{"compound": "gas-phase dissociative ionization e⁻ + TiMeCl3 → TiCl3 + CH3⁺ + 2 e⁻", "method": "PBE0-D3(BJ)//ωB97X-D3(BJ)", "remark": "not checked against measurements", "thermochemical reaction threshold ΔE(0 K) [eV]": 12.16}
{"compound": "methylated a-SiO2 (SiOCH model) with 2.8 Si-CH3 and 1.4 OH per nm²", "system": "reaction [CO2]H* + RuO4 → [CO2]ORuO2(OH)* at a full inhibitor layer of HCOOH (bound by HCOOH + OH* → CHO2* + H2O; 1.4 per nm²), 1.45 nm² surface unit cell", "method": "r2SCAN+rVV10", "remark": "one patch of a glass that a learned potential made; the slab may have a lower form", "transition-state Bader charge of the reacting C atom [e]": 1.71, "transition-state Bader charge of the reacting H atom [e]": 0.35}